Task: estimate the PET-OMat-S (machine-learned potential) result for In5CuCo4 (space group P4/mmm).
Answer: atomic volume 15.6 Å3/atom